Simulation summary

the aqueous cleavage of the Si-N bond of Si(NH2)2(OH)-NHSiH3 (a cluster model of silicon nitride) by acid hydrolysis with H3O⁺, 4 further explicit waters, etchant at 1 mol/L, associative path by ωB97M-V/SMD//B3LYP-D4 (remark: this method missed its lab check) → free energy of the pre-reaction complex with respect to the isolated reactants at 25 °C -21.6 kJ mol⁻¹, ΔG of TS1 for Si-O bond formation at 25 °C with respect to the separate reactants -4.3 kJ mol⁻¹, free energy of intermediate 1 (adduct) at 25 °C with respect to the separated reactants -21.6 kJ mol⁻¹, G<sub>rel</sub> of intermediate 2 (adduct, 25 °C, reference: reactants at infinite separation) -7.6 kJ mol⁻¹, Gibbs free energy of the third intermediate (adduct) relative to the separated reactants at 25 °C -68.3 kJ mol⁻¹, ΔG (separated reactants → TS4, Si–O bond forms, T = 25 °C) -18.8 kJ mol⁻¹
bare Cu(111) surface, C atom (bonded to 2 H, C and S; one of 2 alike) of intact adsorbed Et2S, coverage 1.14 per nm² by RPBE ΔSCF on r²SCAN+rVV10 geometries (remark: its lab check passed, but had no case like this) → E<sub>B</sub>(C 1s) (E<sub>F</sub> = 0, calibrated to one experimental line) 285.40 eV
the gas-phase abstraction GeH4 + CF3 → GeH3 + CHF3 by PW6B95-D3(BJ)//ωB97X-D3(BJ) → heat of reaction ΔH at 298 K -80.7 kJ mol⁻¹
α-quartz O<sub>2</sub>Si, (Sn<sub>Si</sub>–V<sub>Si</sub>) defect complex, net spin 0 μB at charge 0 and 1 μB at charge -1 by r2SCAN (remark: a lower electronic state was found; the same atoms are lower as another defect; such energies were too low in their lab check) → vertical luminescence energy for conduction-band electron capture, initial defect charge 0 1.59 eV, vertical optical ionization energy, electron to the conduction band, initial charge state -1 6.36 eV, photon energy of vertical emission on hole capture at charge -1, if radiative 0.25 eV, vertical absorption energy for exciting a valence band electron to the defect at charge 0 5.02 eV
the aqueous cleavage of the Si-O bond of Si(CH3)2(OH)-OSi(OH)3 (a cluster model of a low-k organosilicate) by OH⁻ with N(CH3)4⁺, 3 further explicit waters, etchant at 1 mol/L, its parts already together, associative path by ωB97M-V/SMD//B3LYP-D4 (remark: this method missed its lab check) → gas-phase electronic energy component of the Gibbs free energy of activation at 25 °C 123.9 kJ mol⁻¹, solvation contribution to the Gibbs free energy of activation (implicit solvent, 25 °C) -56.1 kJ mol⁻¹, zero-point energy contribution to the Gibbs free energy of activation at 25 °C 6.3 kJ mol⁻¹, thermal enthalpy contribution to the Gibbs free energy of activation at 25 °C -6.0 kJ mol⁻¹, entropy correction (-TΔS) to the Gibbs activation energy at 25 °C 14.3 kJ mol⁻¹
a single Pd adatom on monolayer 1T-PtSe2 by transition-state theory on r²SCAN+rVV10 (remark: this method missed its lab check on barriers) → site-to-site jump frequency per path along the easiest direction at 25 °C 8.3e+08 s⁻¹, site-to-site jump frequency per path along the easiest direction at 100 °C 3.8e+09 s⁻¹, site-to-site jump frequency per path along the easiest direction at 250 °C 2.1e+10 s⁻¹, site-to-site jump frequency per path along the easiest direction at 400 °C 5.5e+10 s⁻¹
CdS (F-43m), cleavage on the (110) plane, cut between atomic planes 2.08 Å apart, with Cd and S outermost on both sides by HSE06 on r²SCAN geometries (remark: not checked against measurements) → relaxed work of separation W<sub>sep</sub> in the 1×1 surface cell (both surfaces combined) 0.814 J/m²
gaseous c-C2H4O, name: ethylene oxide by binary-encounter-Bethe (BEB) theory on G0W0 levels//ωB97X-D3(BJ) (remark: not checked against measurements) → peak position of the electron-impact ionization cross section 83 eV
reaction 2 Ni(PF3)4(g) + 3 Al(CH3)3(g) → Ni2Al3(s) + 8 PF3(g) + 9/2 C2H6(g) by RPBE//rev-vdW-DF2 (remark: this method missed its lab check, putting depositions too far uphill) → electronic energy of reaction -2.68 eV, ΔG<sub>rxn</sub> (200 °C, each gas at 1 bar) -7.24 eV, ΔG<sub>rxn</sub> (300 °C, each gas at 1 bar) -8.15 eV, ΔG<sub>rxn</sub> (400 °C, each gas at 1 bar) -9.03 eV
diamond cubic Si (Fd-3m), Ga on Si's site next to a vacancy of Si, in its lowest form at each charge by HSE06 (remark: the spin is unsure) → lowest principal value of the defect elastic dipole, q = -1, Fermi energy at the valence-band maximum (expansion positive) -9.6 eV, P<sub>2</sub> (principal elastic dipole components ordered P<sub>1</sub> ≤ P<sub>2</sub> ≤ P<sub>3</sub>, positive = expansive), q = -1, E<sub>F</sub> = E<sub>VBM</sub> -2.7 eV, largest principal value of the elastic dipole tensor in charge state -1 with the Fermi level at the VBM (positive for lattice expansion) -2.7 eV
AlRh (#221), vacancy-mediated tungsten diffusion, on Al's site, paired with a vacancy of Al by RPBE on r²SCAN geometries (remark: not checked against measurements; activation energies built on it missed their lab check) → 3D migration barrier 3.23 eV, highest transition-state energy among the impurity hops, referenced to the ground-state impurity–vacancy complex 3.23 eV
w-AlN, (Ge<sub>Al</sub>–N<sub>i</sub>) defect complex, charge +1, spin 1/2, about Cs symmetry, nucleus: N with 1 Ge at 1.84 Å and 3 Al at 1.89 to 1.94 Å, 2.82 Å from the atom with the most spin, mean of 2 alike by HSE06 → ¹⁴N Fermi contact hyperfine constant 2.76 MHz, ¹⁴N dipolar HFCC A<sub>dip</sub> (A∥ = A<sub>iso</sub> + 2A_dip) 0.90 MHz, ¹⁴N NQCC 1.97 MHz, electric field gradient asymmetry parameter 0.17, N↑ − N↓ in the atom's Voronoi cell 0.014 electrons, atomic s spin population ρ<sub>s</sub> (PAW sphere) 0.001 electrons
4H-CSi, Y<sub>Si</sub> center, on the quasi-cubic site of Si, net spin 0 μB at charge +1 and 1 μB at charge 0 by HSE06 (remark: the spin is unsure; may be a broken-symmetry spin state) → donor level (+/0) above E<sub>v</sub> 0.24 eV, donor level (+/0) below E<sub>c</sub> 2.90 eV
BN (F-43m), vacancy of B, net spin 2 μB at charge -1 and 1 μB at charge -2 by DD-r²SCAN (remark: such values missed their lab check) → emission bandwidth at 0 K for hole capture by a center of charge -2 0.52 eV
tetragonal perovskite BaO<sub>3</sub>Ti, Ir<sub>Ba</sub> center, with the pure elements as reservoirs by rev-vdW-DF2 with HSE06 band edges (remark: the perfect host is probably unstable at 0 K; not checked against measurements) → defect formation energy with E<sub>F</sub> halfway between the VBM and CBM 8.31 eV, preferred defect charge q with the electron chemical potential at mid-gap 1 e
gaseous B(iPr)Cl2, name: dichloro(isopropyl)borane by G0W0@ωB97X-D3(BJ)//ωB97X-D3(BJ) (remark: not checked against measurements) → binding energy of the occupied level numbered 14 from the HOMO, degenerate sets counted once 22.6 eV, binding energy of the occupied level numbered 15 from the HOMO, degenerate sets counted once 25.1 eV, binding energy of the occupied level numbered 16 from the HOMO, degenerate sets counted once 25.3 eV, binding energy of the occupied level numbered 17 from the HOMO, degenerate sets counted once 26.4 eV
GaInO<sub>4</sub>Zn (#160), Pt<sub>Ga</sub> center, ordered model, neutral, 1 unpaired electron, 1e20 defects/cm³ by r²SCAN + T-matrix and Boltzmann transport (remark: this method missed its lab check; leaves out scattering by the defect's spin or reorientation; the real, disordered material conducts heat much less well) → average phonon-defect scattering rate at 0.5 THz 0.095 ns⁻¹, average phonon-defect scattering rate at 1 THz 2.6 ns⁻¹, average phonon-defect scattering rate at 1.5 THz 78 ns⁻¹, average phonon-defect scattering rate at 2 THz 100 ns⁻¹, average phonon-defect scattering rate at 3 THz 57 ns⁻¹, average phonon-defect scattering rate at 4 THz 72 ns⁻¹
aqueous cleavage of the Si-O bond of Si(OH)3-OAs(OH)2 (a cluster model of arsenic-doped oxide) by H3PO4 with H3O⁺, 3 further explicit waters, etchant at 1 mol/L, its parts already together, associative path by ωB97M-V/SMD//B3LYP-D4 (remark: this method missed its lab check) → gas-phase electronic energy component of the Gibbs free energy of activation at 25 °C -47.8 kJ mol⁻¹, solvation contribution to the Gibbs free energy of activation (implicit solvent, 25 °C) 33.0 kJ mol⁻¹, zero-point energy contribution to the Gibbs free energy of activation at 25 °C 10.7 kJ mol⁻¹, thermal enthalpy contribution to the Gibbs free energy of activation at 25 °C -4.1 kJ mol⁻¹, entropy correction (-TΔS) to the Gibbs activation energy at 25 °C 66.5 kJ mol⁻¹
pristine Ir(111) surface, reaction RuO4 → RuO3* + O* (dissociative adsorption), 1.02 nm² cell by r²SCAN+rVV10 (remark: this method missed its lab check on barriers; a barrierless path may exist; a lower path may exist) → energy barrier measured from the adsorbed state 0.38 eV, E<sub>TS</sub> relative to separated reactants -3.02 eV, reverse reaction barrier 0.45 eV
clean m-HfO<sub>2</sub>(-111), C atom (bonded to H, 2 C and Zr; one of 5 alike) of intact adsorbed ZrCp(NMe2)3, coverage 0.76 per nm² by PBEsol ΔSCF on r²SCAN+rVV10 geometries (remark: its lab check passed, but had no case like this) → C 1s binding energy (referenced to the vacuum level of the adsorbate-free surface, calibrated to one measured line) 289.83 eV
amorphous Ga-Zn oxide (Ga:Zn = 1:5), O atom (bonded to 1 Ga and 3 Zn; 3.73 Å from the defect) at an O vacancy with one H 2.6 Å away (charge -1; as H on metal; the missing O was bonded to 1 Ga and 2 Zn; the metals nearest to the vacant site are Zn at 1.4 Å, Zn at 1.5 Å, Zn at 1.8 Å, Ga at 2.5 Å and Zn at 2.9 Å) by HSE06 on r²SCAN geometries (remark: such values missed their lab check; a learned potential made the glass; it may ionize in a larger cell; metals trap two of the electrons, and in HSE06 such forms are almost never as stable as charge +1) → C_Q(¹⁷O) 3.13 MHz
1L WS<sub>2</sub>, etch step O3(g) → O (on 1 S) + O2 (near the surface, with no covalent bond to it) (O3 breaking its O-O bond), 1.39 nm² cell by HSE06-D3(BJ)//r²SCAN+rVV10 (remark: not checked against measurements; its electronic state is in doubt) → adsorption energy before reaction (negative if bound) -0.18 eV, energy of reaction, separated reactants to product -2.36 eV
bare Mo(110), band of the up-and-down vibration of H bonded to three Mo (mixed with the in-plane vibration of H bonded to three Mo; one mode per cell) at the reacting site before the step OMe* + H* → MeOH (earlier: MeOH dissociates at a bond to H), 1.1 nm² cell by rev-vdW-DF2 (remark: such values missed their lab check in r2SCAN+rVV10) → ω<sub>harm</sub> 1128 1/cm
gaseous MoCl(NCMe), name: (acetonitrile)chloromolybdenum by ωB97M-V//ωB97X-D3(BJ) (remark: a ground state's spin is unsure) → ΔE<sub>relax</sub> of the anion (neutral geometry → rearranged minimum) -1.15 eV
Ti(0001) with 3.4 I per nm² on its terrace, etch step *TiI + *I → TiI2(g) (the Ti is an adatom, and takes I from the terrace), 1.19 nm² cell by r²SCAN+rVV10 (remark: not checked against measurements; r2SCAN+rVV10's magnetism here may be an artefact) → reaction energy to the adsorbed product in its most stable configuration found -0.11 eV
Co (Fm-3m), Ti-C pair (Ti on Co's site and interstitial C), 108-site supercell, 2.05 Å apart, sharing 4 host neighbours, C beside 5 Co by r2SCAN → d<sub>min</sub>(C-Co) 1.80 Å
aqueous conversion of [Pb(C2H3O2)2(H2O)] (roughly square pyramidal, singlet, ligand bound by 4 carboxyl O) to [Pb(C2H3O2)2] (pyramidal, with the ion at the apex, singlet, ligand bound by 4 carboxyl O), balanced by liquid water; ligand, in any protonation state: acetate by ωB97M-V/SMD//B3LYP-D4 with no outer waters (remark: not checked against measurements) → standard Gibbs free energy change at 25 °C 1.3 kJ mol⁻¹
Sb occupying an interfacial Si site in the coincidence-matched Si-terminated CoSi<sub>2</sub>(111)/Ti(0001) heterostructure, one solute atom per 0.86 nm², matched at 7:12 surface cells, rotated by 10.9°, Ti strained by -2.2% and -2.2% by r2SCAN (remark: this method missed its lab check; an idealized interface, with no sites tried inside the Ti; the partner has distorted; the fracture surfaces are metastable; the host has moments that may be an artifact; the interface was relaxed in a higher electronic state; the conductor would break within itself first) → solute-induced change in the work of separation per solute atom in the Rice-Wang model, solute on the CoSi<sub>2</sub> side after fracture (negative = embrittling) -1.82 eV, solute effect on work of separation, ΔW<sub>sep</sub> per unit area, solute on the CoSi<sub>2</sub> cleavage surface -0.34 J/m²
isolated V adatom on Al(111) by transition-state theory on RPBE with r²SCAN+rVV10's prefactor (remark: the same calculation in r2SCAN+rVV10 missed its lab check on barriers; only a scale, as the barrier is under 3 kT) → site-to-site jump frequency per path along the easiest direction at 100 °C 1.9e+11 s⁻¹, site-to-site jump frequency per path along the easiest direction at 250 °C 4e+11 s⁻¹, site-to-site jump frequency per path along the easiest direction at 400 °C 6e+11 s⁻¹
amorphous indium-zinc oxide (1:3 In:Zn), O atom (bonded to 1 In and 3 Zn; 3.16 Å from the defect) at an O vacancy with one H 3.9 Å away (charge -1; as H on metal; the missing O was bonded to 1 In and 3 Zn; the metals nearest to the vacant site are Zn at 1.5 Å, Zn at 1.7 Å, Zn at 1.8 Å, Zn at 2.6 Å and Zn at 2.9 Å) by HSE06 on r²SCAN geometries (remark: such values missed their lab check; a learned potential made the glass; metals trap two of the electrons, and in HSE06 such forms are almost never as stable as charge +1) → C_Q(¹⁷O) -0.93 MHz
aqueous Si–N hydrolysis of the SiF<sub>3</sub>-N(SiH<sub>3</sub>)<sub>2</sub> cluster model of SiN_x with water as the attacking species, 1 further explicit water, in pure water, associative path by ωB97M-V/SMD//B3LYP-D4 (remark: this method missed its lab check; ωB97M-V's Si-N barriers are far below those from measured etch rates) → gas-phase electronic energy component of the Gibbs free energy of activation at 25 °C 55.9 kJ mol⁻¹, solvation contribution to the Gibbs free energy of activation (implicit solvent, 25 °C) -49.7 kJ mol⁻¹, zero-point energy contribution to the Gibbs free energy of activation at 25 °C 8.9 kJ mol⁻¹, thermal enthalpy contribution to the Gibbs free energy of activation at 25 °C -7.4 kJ mol⁻¹, entropy correction (-TΔS) to the Gibbs activation energy at 25 °C 54.4 kJ mol⁻¹
AlAs<sub>8</sub>Ga<sub>7</sub> (#216), Cu<sub>i</sub> center, an ordered alloy, with the pure elements as reservoirs by r²SCAN with HSE06 band edges (remark: a lower state may be missing; not checked against measurements) → defect formation energy with E<sub>F</sub> halfway between the VBM and CBM 1.63 eV, preferred defect charge q with the electron chemical potential at mid-gap 1 e